At the r2SCAN+rVV10 level, AlMe2(OiPr) adsorbed on bare Cu2O(111) (associative (non-dissociative) adsorption at 0.81 nm⁻²) (remark: at best metastable, as a reacted form is lower in r2SCAN+rVV10) shows a length of the shortest adsorbate-to-surface O-Cu bond of 1.88 Å, a length of the shortest adsorbate-to-surface Al-O bond of 1.85 Å, a maximum adsorption-induced Al–O bond length change of 0.142 Å, a maximum adsorption-induced C–O bond length change of 0.037 Å and a maximum adsorption-induced Al–C bond length change of 0.028 Å.